Ga$_{2}$Al$_{5}$P$_{4}$As$_{3}$ (R3m, No. 160)
functional: PET-OMat-S (machine-learned potential)
lowest optical phonon frequency at Γ (imaginary shown as negative): 42.28 cm⁻¹
κ$_{l}$,avg (300 K): 28.87 W/m·K
in-plane (⊥ c) lattice thermal conductivity at room temperature: 34.59 W/m·K
κ$_{L}$,c(300 K): 17.42 W/m·K
isotropic average of the lattice thermal conductivity tensor at room temperature in the absence of isotopic disorder: 29.16 W/m·K

B$_{2}$AsN (P$\bar{4}$m2, No. 115), at 2 GPa
functional: PET-OMat-S (machine-learned potential)
lowest optical phonon frequency at Γ (imaginary shown as negative): 304.9 cm⁻¹

BaZnBO3F (P-6), +3% biaxial strain in the (11-20) plane
functional: r2SCAN+D3(BJ)-ATM
lowest optical phonon frequency at Γ (imaginary shown as negative): 104.8 cm⁻¹
mean clamped-ion dielectric constant: 2.873
mean long-wavelength refractive index: 1.695

Sn$_{4}$S$_{2}$Se$_{5}$Te (P3m1, No. 156)
functional: r2SCAN+rVV10
lowest optical phonon frequency at Γ (imaginary shown as negative): 14.73 cm⁻¹